At the scalar-relativistic MP2 level, the C–As pair (neutral atoms, isolated) (energy: CM frame, scattering: classical, potential: repulsive part, state: lowest found) (remark: not checked against measurements) shows a diffusion cross section at 100 eV of 2.27 Å², a diffusion cross section at 300 eV of 1.24 Å², a diffusion cross section at 1000 eV of 0.575 Å² and a diffusion cross section at 3000 eV of 0.242 Å².
According to transition-state theory on rev-vdW-DF2//r²SCAN+rVV10, tetrakis(ethylmethylamido)hafnium adsorbed on a full inhibitor layer of acetic acid (bound by AcOH + NH2* → C2H3O2* + NH3; 4.3 per nm²) on amorphous Si<sub>3</sub>N<sub>4</sub> with 4.3×10¹⁴ cm⁻² NH<sub>2</sub> and 4.3×10¹⁴ cm⁻² NH (cell footprint 1.16 nm², gas pressure set to 10 Pa) (remark: not checked against measurements; crowded by its periodic images; one patch of a glass that a learned potential made; the slab has a lower form; with estimated vibrations) has a log10 of the equilibrium fractional coverage of the molecular (non-dissociated) precursor state at 250 °C, ignoring its reactions of -9.3.
At the LAK on r²SCAN geometries level, an In atom (bonded to 4 O; to 5 O without the defect; 2.70 Å from the defect) at interstitial H (charge -1; as a hydroxyl; nearest metals Zn at 2.6 Å, Ga at 2.7 Å, In at 2.7 Å, Zn at 2.8 Å and Ga at 2.8 Å) in am-InGaZnO<sub>4</sub> (remark: such values missed their lab check, which had only other elements; a learned potential made the glass; metals trap two of the electrons, and in HSE06 such forms are almost never as stable as charge +1) shows a ¹¹⁵In quadrupolar coupling constant C_Q of -225 MHz.
At the HSE06-D3(BJ)//r²SCAN+rVV10 level, the reaction [C2H3O2]* + CoCp2 → C5H5* + [C2H3O2]Co(C5H5) (CoCp2 = bis(cyclopentadienyl)cobalt) at a full inhibitor layer of acetic acid (bound by AcOH + OH* → C2H3O2* + H2O; 3.4 per nm²) on amorphous SiO<sub>2</sub> with 4.1 OH per 100 Å² of surface (1.45 nm² surface unit cell) (remark: not checked against measurements; one patch of a glass that a learned potential made; the slab has a lower form) shows an energy of the adsorbed products relative to the separated reactants of 0.96 eV and a ΔE, separated reactants → separated products of 1.13 eV.
According to r²SCAN-D4//ωB97X-D3(BJ), the formation of the WO⁺/S⁻ ion pair in electron collisions with free WOS molecules (remark: not checked against measurements; a ground state's spin is unsure) has a 0 K thermochemical threshold energy of 10.86 eV.
At the LAK on r²SCAN geometries level, a Zn atom (bonded to 4 O; 2.59 Å from the defect) at an O vacancy (charge 0; the missing O was bonded to 2 Ga and 2 Zn; nearest metals Ga at 1.6 Å, Ga at 1.7 Å, Zn at 2.6 Å, Zn at 2.8 Å and Zn at 3.3 Å) in amorphous gallium zinc oxide with an atomic Ga:Zn ratio of 1:2 (remark: such values missed their lab check; a learned potential made the glass; includes a lasting rearrangement of the glass) shows a ⁶⁷Zn quadrupolar coupling constant C_Q of 28.1 MHz.
According to PBEsol on r²SCAN geometries, As on In's site at the I2 stacking fault on (0001) in InN [P63mc] (charge 0) (remark: not checked against measurements; the reference site may not be converged; the charge may not stay on the guest) has a segregation energy at the site closest to the fault plane (negative = bound) of -0.016 eV and an E<sub>seg</sub> at the most stable site near the fault, negative for binding of -0.111 eV.
At the optB88-vdW//rev-vdW-DF2 level, Br atom transfer from adsorbed SiH<sub>3</sub>Br to the Si-terminated (112) surface of tetragonal WSi<sub>2</sub>, leaving SiH<sub>3</sub>* (remark: not checked against measurements) shows a ΔE<sub>rxn</sub> (species adsorbed separately) of -1.29 eV.
At the transition-state theory on r²SCAN+rVV10 level, the reaction [CH3S]* + Hf(NMe2)4 → NMe2* + [CH3S]Hf(NMe2)3 (Hf(NMe2)4 = tetrakis(dimethylamido)hafnium) at a full inhibitor layer of methanethiol (bound by MeSH + OH* → CH3S* + H2O; 3.3 per nm²), less one molecule per cell, on amorphous HfO<sub>2</sub> with 6.7 OH per 100 Å² of surface (cell footprint 1.19 nm², gas pressure set to 10 Pa) (remark: not checked against measurements; from a constrained structure, not a true saddle; one patch of a glass that a learned potential made; the products lie above the transition state; with estimated vibrations) shows a log10 of the frequency factor for reaction of the adsorbed molecule in s⁻¹ at 250 °C of 12.2 and a log10[k(250 °C)/s⁻¹] for the adsorbed precursor state reacting of 6.9.
According to ωB97M-V/SMD//B3LYP-D4, Si–O bond cleavage in SiF<sub>3</sub>-OAs(OH)<sub>2</sub> (a cluster model of As-doped oxide) by aqueous H<sub>3</sub>PO<sub>4</sub> (explicit solvation by 3 further H2O, 1 mol dm⁻³ etchant, by an associative mechanism) (remark: this method missed its lab check) has an electronic energy of the reactant complex relative to the isolated reactants of -51.2 kJ/mol, an electronic energy ΔE of the first TS (formation of the silicon-oxygen bond) with the isolated reactants as zero of -42.7 kJ/mol, a ΔE<sub>el</sub> (separated reactants → INT1 adduct) of -61.6 kJ/mol, a ΔE‡_elec (separated reactants → TS2, Si–O bond formation) of -40.6 kJ/mol, an electronic energy of the second intermediate (adduct) relative to the isolated reactants of -61.7 kJ/mol and an electronic energy of INT3 (adduct) relative to the separated reactants of -65.9 kJ/mol.
According to optB88-vdW//r²SCAN+rVV10, the reaction O-H* + Mo(PhEt)2 → O-Mo(PhEt)(PhEt·H)* (Mo(PhEt)2 = bis(ethylbenzene)molybdenum) at a full inhibitor layer of (dimethylamino)trimethylsilane (bound by SiMe3(NMe2) + H* → SiC3H9* + C2H7N; 2.7 per nm²) on amorphous Al2O3 with 7.2 OH per nm² (1.11 nm² cell) (remark: not checked against measurements; a spectator ligand has slipped on or left its metal; one patch of a glass that a learned potential made; the slab has a lower form) has an E<sub>TS</sub> relative to the separated reactants of 3.07 eV, a shift of the transition-state energy by the inhibitor, inhibited less uninhibited surface, each at its best site of 3.04 eV and an energy of the adsorbed products relative to the separated reactants of 1.94 eV.
According to rev-vdW-DF2, CNH<sub>2</sub>(a) → CNH(a) + H(a) on CoSi(100)-Co/Si (remark: not checked against measurements) has a ΔE<sub>rxn</sub> (species adsorbed separately) of -0.14 eV.
According to r²SCAN+rVV10//rev-vdW-DF2, Si<sub>2</sub>Cl<sub>6</sub> adsorbate on CoSi<sub>2</sub>(111), Si-terminated (remark: the same calculation in rev-vdW-DF2 missed its lab check on binding energies) has a ΔG of adsorption at 200 °C and a pressure of 10 Pa, harmonic adsorbate model of 0.81 eV, a ΔG of adsorption at 300 °C and a pressure of 10 Pa, harmonic adsorbate model of 1.07 eV and a ΔG of adsorption at 400 °C and a pressure of 10 Pa, harmonic adsorbate model of 1.32 eV.
According to RPBE at r²SCAN's lattice, interstitial H in bixbyite In2O3 [Ia-3] (charge +1, C1 symmetry, local vibrational mode: the 2nd highest of 4, a bend or wag of H across its bond to O) has an ω<sub>harm</sub> of 1018 cm^-1.
According to r²SCAN+rVV10, a 6-atom Ta cluster on a single sheet of h-BN (before reaction with the surface) (remark: this method missed its lab check) has an energy of the heaped or upright form less the flat-lying form of -2.05 eV.
At the r2SCAN level, 4H-SiC (P63mc) doped with tin to 3.0×10²¹ cm⁻³ (6.25% of the carbon sites) (neutral impurity under periodic boundary conditions, hexagonal-layer site surrounded by 4 Si, site-symmetry group 3m, cell held at the undoped r2SCAN lattice, without spin-orbit coupling) (remark: not checked against measurements; another form is close in energy, and other methods may prefer it; the doped cell is a semimetal) shows a theoretical mean energy of the second-lowest impurity band in the gap (above the valence band edge) of 1.96 eV, a theoretical bottom of the second-lowest impurity band in the gap (above the valence band edge) of 1.26 eV, a theoretical top of the second-lowest impurity band in the gap (above the valence band edge) of 3.03 eV, a filling of the second-lowest impurity band in the gap of 83 %, a share on Sn of the second-lowest impurity band in the gap of 33 % and a share on Sn's neighbors of the second-lowest impurity band in the gap of 24 %.